Relaxed structures from a DFT study of interstitial N at the (101) twin boundary in MnP-type NiSi

They can include metastable forms and reference structures, such as a clean host or a free molecule. Learned potentials proposed many of the starting structures, and made any amorphous part.

A periodic cell (1 N, 112 Ni and 112 Si atoms), relaxed in r2SCAN with the first 40 atoms held:
225
Lattice="6.6893 7.5588 0 -6.6893 7.5588 0 0 0 26.6576" pbc="T T T"
Si -4.18 5.128 0.208
Si 2.509 5.129 0.208
Si -0.836 4.463 0.3
Ni -2.244 6.385 0.345
Ni 0.572 6.385 0.345
Ni 4.445 6.385 0.345
Si -0.836 12.023 0.3
Ni 0.572 13.943 0.345
Ni -2.636 4.137 1.7
Ni 0.964 4.137 1.699
Ni -2.636 11.696 1.7
Ni 0.964 11.696 1.699
Si 0.841 1.821 1.822
Ni -4.182 7.773 1.778
Ni 2.507 7.773 1.778
Si -2.514 9.378 1.822
Si 0.841 9.38 1.822
Si 4.175 9.378 1.822
Ni -0.835 7.816 1.908
Ni 5.854 7.816 1.908
Ni -0.835 4.036 24.75
Ni -0.835 11.595 24.75
Si -2.514 5.599 24.836
Si 0.841 5.6 24.835
Si 4.175 5.599 24.836
Si 0.841 13.159 24.835
Ni 2.507 3.994 24.88
Ni 2.507 11.553 24.88
Ni -5.725 7.917 24.958
Ni -2.636 7.916 24.958
Ni 0.964 7.916 24.958
Ni 4.053 7.916 24.958
Ni -2.244 2.605 26.313
Ni 0.572 2.605 26.313
Ni -2.244 10.165 26.313
Ni 0.572 10.164 26.313
Si -0.836 8.243 26.357
Si 5.853 8.243 26.357
Si -4.18 8.908 26.449
Si 2.509 8.908 26.449
Si -2.507 6.305 2.582
Si 0.831 6.302 2.584
Si 4.183 6.303 2.583
Si 0.833 13.862 2.584
Si -0.839 4.371 3.189
Si -0.835 11.927 3.189
Si 2.506 4.404 3.311
Si 2.51 11.967 3.312
Si -4.182 8.867 3.825
Si 2.511 8.858 3.827
Si -0.841 1.3 3.883
Si -0.836 8.865 3.881
Ni -2.506 2.867 4.025
Ni 0.823 2.867 4.015
Ni -2.505 10.428 4.023
Ni 0.836 10.425 4.016
Ni -4.18 6.614 4.131
Ni -0.841 6.578 4.136
Ni 2.506 6.609 4.132
Ni -0.835 14.132 4.137
Ni -0.845 4.372 5.497
Ni 2.501 4.374 5.535
Ni -5.849 8.217 5.455
Ni -2.515 8.225 5.451
Ni 0.844 8.217 5.455
Ni 4.177 8.206 5.459
Ni -0.826 11.931 5.493
Ni 2.519 11.929 5.539
Si 4.183 5.941 5.677
Si -2.507 5.963 5.684
Si 0.827 5.957 5.686
Si 0.844 13.515 5.687
Si -2.506 2.85 6.291
Si 0.8 2.858 6.274
Si -2.507 10.432 6.296
Si 0.865 10.415 6.275
Si -4.182 8.505 7.023
Si -0.837 8.499 7.017
Si 2.509 8.485 7.038
Si 5.854 8.48 7.034
Si -4.168 5.399 7.646
Si -0.853 5.391 7.632
Si 2.487 5.421 7.636
Si -0.819 12.971 7.622
Ni 2.446 3.16 7.834
Ni -5.833 6.991 7.819
Ni -2.509 6.996 7.8
Ni 0.808 6.992 7.819
Ni 4.18 6.971 7.788
Ni -0.779 10.716 7.829
Ni -0.852 3.128 7.87
Ni 2.523 10.691 7.875
Ni -2.506 4.729 9.205
Ni 4.18 4.725 9.19
Ni 0.82 4.766 9.176
Si -2.51 10.048 9.183
Ni 0.849 12.323 9.176
Ni -4.169 8.501 9.311
Ni -0.849 8.501 9.312
Ni 2.497 8.475 9.309
Ni 5.864 8.474 9.309
Si 0.828 2.488 9.453
Si 0.842 10.047 9.452
Si 4.181 10.031 9.507
Si -2.509 6.923 10.042
Si 4.181 6.913 10.017
Si -5.861 6.948 10.116
Si 0.841 6.95 10.116
Si 2.519 5.013 10.74
Si -0.848 12.571 10.739
Si -4.207 5.019 10.752
Si -0.81 5.021 10.753
Si -0.83 1.974 11.522
Ni 0.903 3.507 11.454
Ni -2.508 3.583 11.528
Si -4.124 9.471 11.478
Si -0.898 9.473 11.479
Si 2.498 9.535 11.523
Ni 0.765 11.067 11.453
Ni -4.112 7.182 11.615
Ni -0.908 7.184 11.616
Ni 2.618 7.21 11.605
Ni 5.742 7.208 11.606
N -2.511 10.102 11.948
Ni -0.584 4.959 12.992
Ni 2.265 5.014 13.015
Ni 2.256 12.518 12.991
Ni -0.596 12.572 13.015
Si 4.179 6.532 13.136
Si -5.875 6.869 13.059
Si 0.857 6.872 13.058
Ni -2.511 8.495 13.094
Si -2.51 6.238 13.161
Si -2.511 11.352 13.222
Si 4.18 10.112 13.534
Ni -4.808 8.81 13.582
Ni -0.215 8.81 13.584
Ni -0.672 1.16 13.694
Si 0.788 3.194 13.689
Ni 2.34 8.721 13.694
Si 0.882 10.752 13.687
Ni 2.662 3.474 14.99
Ni -0.991 11.033 14.989
Ni -0.983 3.442 15.069
Ni 2.652 11.001 15.07
Si -4.197 5.734 15.192
Si -0.822 5.732 15.193
Si 2.516 5.777 15.219
Ni -2.507 7.272 15.2
Ni 4.179 7.36 15.192
Si -0.848 13.336 15.22
Ni -5.871 7.314 15.271
Ni 0.851 7.314 15.271
Si -4.14 8.824 15.753
Si -0.876 8.826 15.756
Si -0.824 1.276 15.948
Si 2.495 8.835 15.949
Si 0.863 3.198 16.52
Si 0.807 10.758 16.52
Si -2.508 10.708 16.629
Si -2.508 3.174 16.687
Si -2.508 6.234 17.204
Si 0.834 6.271 17.242
Si 4.181 6.264 17.221
Si 0.836 13.831 17.242
Ni -0.807 4.683 17.386
Ni 2.51 4.695 17.373
Ni -2.507 8.519 17.44
Ni 2.479 12.243 17.386
Ni -0.837 12.254 17.374
Ni 0.892 1.013 17.455
Ni 4.181 8.524 17.496
Ni 0.778 8.571 17.456
Ni 0.856 3.195 18.837
Ni -4.171 6.902 18.801
Ni -0.848 6.899 18.806
Ni 2.502 6.918 18.805
Ni 5.856 6.915 18.81
Ni 0.81 10.755 18.837
Ni -2.51 3.193 18.901
Ni -2.508 10.764 18.864
Si -0.814 1.614 19.017
Si -4.16 9.169 19.006
Si -0.859 9.161 19.019
Si 2.482 9.18 19.004
Si -0.824 4.692 19.648
Si 2.509 4.713 19.638
Si -0.837 12.267 19.643
Si 2.497 12.257 19.644
Si -5.851 6.634 20.371
Si -2.507 6.621 20.373
Si 0.827 6.633 20.372
Si 4.182 6.64 20.371
Si 0.845 2.17 20.964
Si -2.507 9.73 20.974
Si 0.826 9.73 20.964
Si 4.182 9.713 20.987
Ni -4.175 8.14 21.118
Ni 2.499 8.145 21.119
Ni -2.514 4.422 21.21
Ni 0.848 4.428 21.21
Ni -0.841 8.141 21.159
Ni 5.863 8.145 21.16
Ni -2.515 11.994 21.21
Ni 0.835 11.987 21.209
Ni -0.832 2.79 22.52
Ni -4.181 10.387 22.527
Ni -0.839 10.352 22.521
Ni 2.503 10.384 22.525
Ni -5.857 6.644 22.638
Ni -2.505 6.64 22.637
Ni 0.828 6.644 22.638
Ni 4.184 6.645 22.636
Si -4.183 5.077 22.831
Si -0.836 5.077 22.775
Si 2.508 5.082 22.834
Si -0.838 12.641 22.778
Si -4.18 8.182 23.344
Si 2.506 8.183 23.345
Si -0.838 8.147 23.467
Si 5.854 8.147 23.467
Si 0.834 2.522 24.074
Si -2.506 10.082 24.075
Si 0.83 10.081 24.074
Si 4.184 10.082 24.072

A periodic cell (1 N, 112 Ni and 112 Si atoms), relaxed in r2SCAN with the first 40 atoms held:
225
Lattice="6.6893 7.5588 0 -6.6893 7.5588 0 0 0 26.6576" pbc="T T T"
Si -4.18 5.128 0.208
Si 2.509 5.129 0.208
Si -0.836 4.463 0.3
Ni -2.244 6.385 0.345
Ni 0.572 6.385 0.345
Ni 4.445 6.385 0.345
Si -0.836 12.023 0.3
Ni 0.572 13.943 0.345
Ni -2.636 4.137 1.7
Ni 0.964 4.137 1.699
Ni -2.636 11.696 1.7
Ni 0.964 11.696 1.699
Si 0.841 1.821 1.822
Ni -4.182 7.773 1.778
Ni 2.507 7.773 1.778
Si -2.514 9.378 1.822
Si 0.841 9.38 1.822
Si 4.175 9.378 1.822
Ni -0.835 7.816 1.908
Ni 5.854 7.816 1.908
Ni -0.835 4.036 24.75
Ni -0.835 11.595 24.75
Si -2.514 5.599 24.836
Si 0.841 5.6 24.835
Si 4.175 5.599 24.836
Si 0.841 13.159 24.835
Ni 2.507 3.994 24.88
Ni 2.507 11.553 24.88
Ni -5.725 7.917 24.958
Ni -2.636 7.916 24.958
Ni 0.964 7.916 24.958
Ni 4.053 7.916 24.958
Ni -2.244 2.605 26.313
Ni 0.572 2.605 26.313
Ni -2.244 10.165 26.313
Ni 0.572 10.164 26.313
Si -0.836 8.243 26.357
Si 5.853 8.243 26.357
Si -4.18 8.908 26.449
Si 2.509 8.908 26.449
Si -2.507 6.303 2.579
Si 0.831 6.304 2.582
Si 4.183 6.309 2.586
Si 0.832 13.863 2.581
Si -0.835 4.368 3.185
Si -0.836 11.934 3.192
Si 2.507 4.413 3.314
Si 2.506 11.962 3.308
Si -4.176 8.868 3.818
Si 2.501 8.87 3.83
Si -0.829 1.309 3.886
Si -0.845 8.869 3.874
Ni -2.504 2.868 4.019
Ni 0.838 2.873 4.025
Ni -2.507 10.438 4.022
Ni 0.822 10.432 4.026
Ni -4.18 6.613 4.122
Ni -0.84 6.578 4.128
Ni 2.501 6.622 4.131
Ni -0.832 14.143 4.137
Ni -2.516 8.229 5.439
Ni -0.831 4.365 5.484
Ni 2.509 4.389 5.543
Ni -5.816 8.234 5.457
Ni 0.811 8.233 5.457
Ni 4.176 8.22 5.451
Ni -0.835 11.948 5.502
Ni 2.503 11.921 5.529
Si -2.508 5.953 5.66
Si 0.827 5.966 5.679
Si 4.183 5.962 5.676
Si 0.843 13.525 5.681
Si -2.506 2.863 6.284
Si 0.854 2.879 6.3
Si -2.507 10.443 6.29
Si 0.809 10.438 6.302
Si -0.815 0.932 6.998
Si -4.15 8.539 7.038
Si -0.869 8.533 7.032
Si 2.487 8.497 7.002
Si -4.163 5.394 7.616
Si -0.858 5.385 7.6
Si -0.832 12.997 7.639
Si 2.499 5.447 7.651
Ni -0.833 3.125 7.849
Ni -5.802 7.007 7.792
Ni -2.509 6.988 7.761
Ni 0.777 7.008 7.791
Ni 4.18 7.006 7.776
Ni 2.534 3.182 7.897
Ni -0.867 10.736 7.892
Ni 2.503 10.687 7.853
Ni 0.796 4.769 9.14
Ni 0.872 12.328 9.141
Ni -2.506 4.713 9.165
Ni 4.18 4.855 9.233
Ni -0.788 0.936 9.255
Ni -4.076 8.536 9.32
Ni -0.943 8.535 9.32
Ni 2.459 8.496 9.254
Si 0.885 2.478 9.426
Si 0.784 10.038 9.426
Si 4.181 10.009 9.45
Si -2.51 10.23 9.665
Si -2.509 6.895 9.991
Si 4.18 7.112 10.012
Si -5.763 7.004 10.064
Si 0.742 7.006 10.063
Si -4.187 5.011 10.731
Si -0.831 5.012 10.732
Si 2.331 5.092 10.743
Si -0.663 12.652 10.742
Ni 0.863 3.499 11.399
Ni 0.805 11.059 11.399
Si -0.822 2.006 11.474
Ni -2.509 3.56 11.461
Si 2.49 9.566 11.474
Ni -4.029 7.152 11.618
Ni -0.991 7.153 11.619
Ni 2.432 7.324 11.561
Ni 5.927 7.323 11.563
Si -4.159 9.416 11.602
Si -0.863 9.418 11.601
N -2.512 10.17 11.633
Ni 4.178 5.65 11.758
Ni -0.621 4.897 12.986
Ni 2.101 4.926 13.039
Ni -0.434 12.487 13.039
Ni 2.292 12.456 12.985
Si -5.809 6.852 13.064
Si 0.79 6.853 13.062
Si 4.179 7.42 13.09
Si -2.511 11.382 13.089
Si -2.51 6.355 13.175
Si 0.909 3.007 13.609
Si 4.179 10.388 13.551
Si 0.761 10.569 13.609
Ni -0.672 1.195 13.687
Ni -4.489 8.614 13.69
Ni -0.528 8.615 13.689
Ni 2.341 8.754 13.686
Ni 2.749 3.409 14.958
Ni -1.079 10.969 14.956
Ni -0.867 3.412 15.059
Ni 2.537 10.971 15.06
Si -4.2 5.724 15.159
Si -0.821 5.723 15.16
Si 2.564 5.72 15.195
Ni -2.509 7.301 15.192
Si -0.897 13.28 15.196
Ni -5.892 7.282 15.267
Ni 0.872 7.282 15.265
Ni 4.178 7.346 15.268
Si -4.16 8.81 15.879
Si -0.856 8.81 15.878
Si -0.811 1.279 15.955
Si 2.481 8.839 15.956
Si 0.919 3.182 16.524
Si 0.751 10.743 16.524
Si -2.508 3.173 16.613
Si -2.508 10.685 16.659
Si -2.508 6.21 17.192
Si 0.854 6.239 17.228
Si 0.817 13.798 17.229
Si 4.18 6.243 17.257
Ni -0.805 4.667 17.36
Ni 2.518 4.67 17.391
Ni -0.846 12.229 17.391
Ni 2.477 12.227 17.36
Ni -5.82 8.539 17.477
Ni -2.506 8.482 17.48
Ni 0.8 8.539 17.477
Ni 4.181 8.525 17.488
Ni 0.857 3.183 18.842
Ni -4.178 6.884 18.793
Ni -0.84 6.881 18.798
Ni 2.498 6.909 18.815
Ni 5.861 6.906 18.82
Ni 0.809 10.742 18.842
Ni -2.509 3.181 18.86
Ni -2.509 10.742 18.886
Si -0.822 1.609 19.02
Si -0.849 9.143 19.04
Si -4.17 9.151 19.025
Si 2.49 9.175 19.008
Si -0.83 4.677 19.629
Si 2.502 12.242 19.624
Si 2.508 4.701 19.651
Si -0.836 12.254 19.656
Si -5.847 6.623 20.372
Si -2.506 6.613 20.364
Si 0.823 6.623 20.373
Si 4.182 6.631 20.373
Si 0.843 2.16 20.97
Si -2.508 9.716 20.989
Si 0.828 9.72 20.97
Si 4.183 9.713 20.973
Ni -4.176 8.126 21.125
Ni 2.503 8.14 21.12
Ni -2.514 4.416 21.201
Ni 0.839 4.42 21.209
Ni -0.84 8.129 21.169
Ni 5.859 8.14 21.16
Ni -2.514 11.984 21.218
Ni 0.845 11.98 21.209
Ni -0.836 2.786 22.519
Ni -0.837 10.349 22.525
Ni -4.182 10.385 22.53
Ni 2.506 10.38 22.524
Ni -5.855 6.639 22.638
Ni -2.505 6.636 22.633
Ni 0.826 6.639 22.638
Ni 4.184 6.641 22.638
Si -4.179 5.073 22.83
Si -0.84 5.073 22.773
Si 2.505 5.079 22.833
Si -0.834 12.638 22.777
Si -4.18 8.18 23.348
Si 2.507 8.178 23.345
Si -0.838 8.144 23.472
Si 5.854 8.143 23.466
Si 0.832 2.522 24.074
Si -2.506 10.082 24.076
Si 0.832 10.08 24.074
Si 4.183 10.081 24.073

A periodic cell (112 Ni and 112 Si atoms), relaxed in r2SCAN with the first 40 atoms held:
224
Lattice="6.6893 7.5588 0 -6.6893 7.5588 0 0 0 26.6576" pbc="T T T"
Si -4.18 5.128 0.208
Si 2.509 5.129 0.208
Si -0.836 4.463 0.3
Ni -2.244 6.385 0.345
Ni 0.572 6.385 0.345
Ni 4.445 6.385 0.345
Si -0.836 12.023 0.3
Ni 0.572 13.943 0.345
Ni -2.636 4.137 1.7
Ni 0.964 4.137 1.699
Ni -2.636 11.696 1.7
Ni 0.964 11.696 1.699
Si 0.841 1.821 1.822
Ni -4.182 7.773 1.778
Ni 2.507 7.773 1.778
Si -2.514 9.378 1.822
Si 0.841 9.38 1.822
Si 4.175 9.378 1.822
Ni -0.835 7.816 1.908
Ni 5.854 7.816 1.908
Ni -0.835 4.036 24.75
Ni -0.835 11.595 24.75
Si -2.514 5.599 24.836
Si 0.841 5.6 24.835
Si 4.175 5.599 24.836
Si 0.841 13.159 24.835
Ni 2.507 3.994 24.88
Ni 2.507 11.553 24.88
Ni -5.725 7.917 24.958
Ni -2.636 7.916 24.958
Ni 0.964 7.916 24.958
Ni 4.053 7.916 24.958
Ni -2.244 2.605 26.313
Ni 0.572 2.605 26.313
Ni -2.244 10.165 26.313
Ni 0.572 10.164 26.313
Si -0.836 8.243 26.357
Si 5.853 8.243 26.357
Si -4.18 8.908 26.449
Si 2.509 8.908 26.449
Si -2.507 6.304 2.581
Si 0.836 6.302 2.581
Si 4.182 6.303 2.584
Si 0.827 13.86 2.582
Si -0.834 4.367 3.181
Si -0.837 11.924 3.193
Si 2.508 4.401 3.316
Si 2.505 11.961 3.305
Si -4.182 8.861 3.822
Si 2.505 8.859 3.829
Si -0.835 1.3 3.885
Si -0.838 8.862 3.878
Ni -2.505 2.863 4.013
Ni 0.832 2.864 4.024
Ni -2.506 10.425 4.024
Ni 0.828 10.423 4.024
Ni -4.186 6.607 4.123
Ni -0.834 6.571 4.128
Ni 2.506 6.607 4.134
Ni -0.838 14.129 4.139
Ni -2.514 8.214 5.437
Ni 4.175 8.197 5.447
Ni -0.833 4.354 5.479
Ni 2.507 4.362 5.545
Ni -5.837 8.214 5.453
Ni 0.83 8.214 5.454
Ni -0.834 11.922 5.503
Ni 2.505 11.911 5.524
Si -2.508 5.938 5.65
Si 0.834 5.946 5.68
Si 4.182 5.938 5.687
Si 0.837 13.505 5.68
Si -2.507 2.841 6.273
Si 0.84 2.857 6.299
Si -2.507 10.418 6.294
Si 0.823 10.416 6.299
Si -4.171 8.503 7.021
Si -0.848 8.498 7.017
Si 2.504 8.473 7.012
Si 5.856 8.467 7.007
Si -4.169 5.387 7.609
Si -0.853 5.379 7.594
Si 2.504 5.397 7.664
Ni -2.51 6.979 7.746
Si -0.837 12.948 7.65
Ni -0.85 3.11 7.846
Ni -5.842 6.97 7.791
Ni 0.818 6.97 7.791
Ni 4.18 6.957 7.799
Ni 2.523 3.14 7.882
Ni -0.856 10.696 7.878
Ni 2.519 10.672 7.851
Ni -2.507 4.722 9.161
Ni 0.771 4.753 9.15
Ni 4.182 4.771 9.239
Ni 0.896 12.312 9.151
Ni 2.516 8.437 9.267
Ni 5.845 8.437 9.267
Ni -4.138 8.499 9.275
Ni -0.881 8.498 9.275
Si 0.822 2.449 9.415
Si 0.847 10.008 9.414
Si 4.18 10.007 9.447
Si -2.51 10.139 9.666
Si -2.509 6.923 9.961
Si -5.781 6.999 10.075
Si 0.759 7 10.075
Si 4.18 6.979 10.056
Si 2.33 4.996 10.746
Si -4.157 5.06 10.742
Si -0.861 5.06 10.743
Si -0.661 12.557 10.746
Ni -2.511 3.546 11.444
Ni 0.775 3.501 11.395
Ni 0.893 11.061 11.395
Si -0.85 1.938 11.473
Si 2.517 9.496 11.472
Si -4.143 9.573 11.48
Si -0.878 9.572 11.48
Ni -4.017 7.244 11.596
Ni -1.003 7.244 11.597
Ni 2.456 7.233 11.59
Ni 5.902 7.234 11.592
Ni 4.179 5.423 11.816
Ni -4.342 4.947 12.99
Ni -0.676 4.946 12.991
Si -5.747 6.934 13.048
Si 0.728 6.935 13.047
Ni 2.055 4.949 13.051
Si 4.179 7.236 13.113
Ni -0.389 12.507 13.052
Si -2.51 6.488 13.178
Si -2.512 11.061 13.25
Si -2.51 2.862 13.54
Si 0.853 3.011 13.597
Ni -4.238 8.792 13.631
Ni -0.778 8.79 13.631
Si 0.817 10.571 13.598
Ni -0.742 1.183 13.689
Ni 2.412 8.741 13.688
Ni 2.648 3.477 15.027
Ni -0.979 11.036 15.025
Ni -0.886 3.433 15.06
Ni 2.556 10.992 15.062
Si -4.174 5.747 15.164
Si -0.849 5.746 15.165
Si 2.523 5.782 15.175
Ni -5.817 7.364 15.225
Ni -2.51 7.356 15.217
Ni 0.796 7.364 15.226
Si -0.857 13.341 15.176
Ni 4.178 7.365 15.272
Si -0.813 1.29 15.949
Si 2.484 8.849 15.95
Si -4.146 8.877 15.889
Si -0.871 8.878 15.888
Si -2.509 3.184 16.627
Si 0.873 3.207 16.551
Si 0.795 10.767 16.55
Si -2.509 10.76 16.655
Si -2.509 6.256 17.207
Si 0.829 6.284 17.2
Si 4.18 6.258 17.244
Si 0.84 13.843 17.199
Ni -0.818 4.699 17.367
Ni 2.489 4.717 17.386
Ni -0.818 12.276 17.387
Ni 2.489 12.258 17.367
Ni 0.869 1.005 17.473
Ni -2.507 8.536 17.487
Ni 4.181 8.539 17.492
Ni 0.8 8.564 17.473
Ni -4.179 6.915 18.799
Ni -0.84 6.912 18.804
Ni 2.495 6.926 18.807
Ni 5.864 6.923 18.812
Ni -2.51 3.202 18.87
Ni 0.841 3.206 18.851
Ni -2.51 10.772 18.887
Ni 0.825 10.765 18.851
Si -0.826 1.622 19.023
Si -4.176 9.183 19.026
Si -0.845 9.175 19.04
Si 2.494 9.188 19.01
Si -0.833 4.705 19.636
Si 2.501 4.72 19.646
Si 2.504 12.27 19.631
Si -0.83 12.273 19.651
Si -5.849 6.639 20.374
Si -2.507 6.634 20.369
Si 0.824 6.639 20.374
Si 4.182 6.647 20.367
Si 0.839 2.176 20.973
Si -2.508 9.734 20.989
Si 0.832 9.735 20.973
Si 4.182 9.727 20.978
Ni -4.177 8.146 21.125
Ni 2.504 8.15 21.12
Ni -2.514 4.432 21.205
Ni 0.839 4.436 21.212
Ni -0.84 8.147 21.168
Ni 5.858 8.15 21.161
Ni -2.515 12.002 21.212
Ni 0.844 11.995 21.212
Ni -0.837 2.794 22.521
Ni 2.507 2.833 22.531
Ni -0.837 10.356 22.525
Ni 2.507 10.388 22.527
Ni -5.856 6.647 22.639
Ni -2.505 6.645 22.636
Ni 0.826 6.648 22.639
Ni 4.184 6.647 22.635
Si -4.18 5.081 22.833
Si -0.84 5.081 22.777
Si 2.506 5.086 22.834
Si -0.836 12.644 22.779
Si -4.181 8.186 23.349
Si 2.508 8.183 23.345
Si -0.838 8.149 23.471
Si 5.853 8.148 23.467
Si 0.831 2.523 24.075
Si -2.507 10.084 24.077
Si 0.833 10.082 24.075
Si 4.183 10.082 24.075

A slab (1 N, 112 Ni and 112 Si atoms), relaxed in r2SCAN with the first 40 atoms held:
225
Lattice="6.6893 7.5588 0 -6.6893 7.5588 0 0 0 38.27" pbc="T T F"
Ni -0.835 4.032 16.086
Ni -0.835 11.591 16.086
Ni 2.51 3.987 16.232
Si -2.513 5.596 16.167
Si 0.843 5.596 16.166
Si 4.176 5.596 16.167
Ni 2.51 11.546 16.232
Si 0.843 13.155 16.166
Ni -5.717 7.916 16.297
Ni -2.641 7.917 16.297
Ni 0.972 7.916 16.297
Ni 4.048 7.916 16.297
Ni -2.233 2.606 17.647
Ni 0.563 2.605 17.648
Ni -2.233 10.165 17.647
Ni 0.563 10.163 17.648
Si -0.835 8.24 17.679
Si 5.854 8.24 17.679
Si -4.179 8.942 17.774
Si 2.51 8.942 17.774
Si -4.178 5.164 18.203
Si 2.511 5.164 18.203
Si -0.835 4.461 18.295
Ni -2.232 6.383 18.331
Ni 0.562 6.382 18.329
Ni 4.457 6.383 18.331
Si -0.835 12.02 18.295
Ni 0.562 13.941 18.329
Ni -2.638 4.144 19.686
Ni 0.971 4.143 19.681
Ni -2.638 11.704 19.686
Ni 0.971 11.702 19.681
Si 0.845 1.825 19.814
Ni -4.18 7.777 19.752
Ni 2.509 7.777 19.752
Si -2.514 9.383 19.81
Si 0.845 9.383 19.814
Si 4.175 9.383 19.81
Ni -0.833 7.823 19.89
Ni 5.856 7.823 19.89
Ni -5.601 7.153 6.434
Ni 0.584 7.15 6.431
Si -0.192 1.328 6.456
Ni 2.557 3.616 6.462
Si 2.547 5.909 6.481
Si 1.857 8.888 6.455
Ni -0.888 11.175 6.458
Si -0.875 13.468 6.481
Ni -1.015 3.352 6.552
Si -4.024 5.562 6.603
Si -0.997 5.563 6.602
Ni -2.513 7.264 6.559
Ni 2.682 10.911 6.554
N 4.181 6.811 6.743
Ni 4.178 8.802 6.68
Si -0.872 8.912 6.943
Si -4.148 8.912 6.952
Si 0.837 3.203 7.845
Si 0.83 10.762 7.845
Si -2.508 10.76 7.862
Si -2.509 3.043 8.104
Si 0.786 6.282 8.486
Si 4.182 6.404 8.543
Si 0.882 13.84 8.488
Si -2.508 6.248 8.583
Ni 2.523 4.801 8.687
Ni -5.76 8.551 8.738
Ni -2.502 8.559 8.745
Ni 0.723 8.551 8.736
Ni -0.852 12.358 8.689
Ni -0.837 4.654 8.791
Ni 2.509 12.213 8.791
Ni 4.188 8.557 9.154
Ni -4.176 6.904 10.149
Ni 2.443 6.939 10.121
Ni 5.918 6.936 10.13
Ni 0.897 3.229 10.167
Ni -0.844 6.901 10.154
Ni -2.51 10.789 10.152
Ni 0.772 10.788 10.165
Si -0.73 1.641 10.33
Ni -2.511 3.218 10.319
Si -4.154 9.173 10.287
Si -0.866 9.169 10.305
Si 2.399 9.204 10.306
Si 2.517 4.759 10.949
Si -0.816 4.703 11.023
Si -0.845 12.311 10.955
Si 2.489 12.268 11.019
Si -5.837 6.628 11.718
Si -2.506 6.624 11.714
Si 0.816 6.629 11.716
Si 4.183 6.685 11.668
Si 0.866 2.185 12.282
Si 0.807 9.744 12.278
Si 4.183 9.7 12.33
Si -2.506 9.755 12.273
Ni -4.164 8.159 12.444
Ni 2.476 8.156 12.441
Ni -0.85 8.158 12.486
Ni 5.887 8.154 12.486
Ni -2.515 12.016 12.523
Ni -2.513 4.419 12.571
Ni 0.874 4.433 12.558
Ni 0.812 11.991 12.559
Ni -0.846 10.352 13.849
Ni -0.823 2.783 13.852
Ni -4.17 10.388 13.856
Ni 2.494 10.379 13.856
Ni -5.856 6.644 13.984
Ni -2.505 6.637 13.979
Ni 0.827 6.646 13.983
Ni 4.184 6.657 13.953
Si -0.83 5.072 14.111
Si -0.85 12.645 14.114
Si -4.187 5.069 14.173
Si 2.519 5.084 14.174
Si -4.176 8.182 14.673
Si 2.505 8.18 14.672
Si -0.84 8.147 14.797
Si 5.858 8.144 14.799
Si 0.84 2.522 15.408
Si -2.506 10.079 15.408
Si 0.828 10.081 15.407
Si 4.182 10.082 15.399
Si -2.505 6.31 20.572
Si 0.833 6.307 20.57
Si 4.184 6.311 20.572
Si 0.834 13.866 20.57
Si -0.834 4.371 21.178
Si -0.834 11.931 21.178
Si 2.508 4.408 21.302
Si 2.508 11.967 21.303
Si -4.179 8.862 21.81
Si 2.51 8.863 21.81
Si -0.835 1.306 21.868
Si -0.836 8.864 21.868
Ni -2.504 2.869 22.01
Ni 0.832 2.87 22.004
Ni -2.504 10.428 22.01
Ni 0.832 10.429 22.004
Ni -4.183 6.612 22.123
Ni -0.834 6.576 22.129
Ni 2.506 6.612 22.123
Ni -0.834 14.136 22.128
Ni -5.845 8.218 23.443
Ni -2.512 8.216 23.439
Ni 0.843 8.218 23.443
Ni 4.177 8.216 23.439
Ni -0.828 4.376 23.49
Ni 2.505 4.377 23.531
Ni -0.828 11.936 23.49
Ni 2.505 11.936 23.532
Si -2.505 5.95 23.669
Si 0.837 5.966 23.692
Si 4.184 5.95 23.669
Si 0.837 13.524 23.692
Si -2.506 2.86 24.276
Si 0.835 2.861 24.274
Si -2.506 10.419 24.276
Si 0.834 10.42 24.274
Si -0.828 0.938 25.005
Si -4.185 8.503 25.011
Si -0.828 8.497 25.006
Si 2.504 8.503 25.01
Si -4.188 5.413 25.646
Si -0.829 5.405 25.633
Si 2.501 5.413 25.646
Si -0.829 12.964 25.632
Ni -0.836 3.15 25.838
Ni 2.509 3.154 25.844
Ni -5.855 6.988 25.839
Ni -2.507 6.994 25.758
Ni 0.834 6.988 25.839
Ni 4.182 6.994 25.758
Ni -0.837 10.709 25.838
Ni 2.509 10.713 25.844
Ni -2.505 4.74 27.178
Ni 4.184 4.74 27.178
Ni 0.837 4.794 27.215
Ni 0.837 12.353 27.215
Ni -4.193 8.472 27.277
Ni -0.82 8.472 27.276
Ni 2.496 8.472 27.277
Ni 5.869 8.472 27.276
Si 0.837 2.508 27.406
Si -2.508 10.056 27.444
Si 0.837 10.066 27.406
Si 4.182 10.056 27.443
Si -2.506 6.923 27.982
Si 4.183 6.923 27.981
Si -5.852 6.98 28.2
Si 0.837 6.98 28.2
Si -4.161 5.038 28.791
Si -0.852 5.038 28.792
Si 2.528 5.037 28.79
Si -0.852 12.596 28.791
Si -0.847 1.981 29.341
Si -4.171 9.539 29.349
Si -0.846 9.541 29.343
Si 2.519 9.539 29.346
Ni 0.837 3.504 29.45
Ni 0.838 11.063 29.45
Ni -2.509 3.542 29.618
Ni -2.508 11.101 29.618
Ni -3.93 7.231 29.694
Ni -1.085 7.232 29.694
Ni 2.76 7.231 29.693
Ni 5.604 7.232 29.694
Ni -0.412 5.07 30.997
Ni 2.09 5.072 30.994
Si -2.506 5.745 30.986
Si 4.183 5.746 30.987
Ni -0.413 12.629 30.996
Ni 2.089 12.63 30.995
Si -5.853 7.019 31.051
Si 0.838 7.019 31.051
Si -2.504 8.931 31.166
Si 4.185 8.928 31.166
Ni -0.339 1.406 31.416
Ni -4.668 8.955 31.428
Ni -0.339 8.962 31.418
Ni 2.021 8.958 31.425
Si 0.847 3.301 31.797
Si 0.843 10.86 31.797
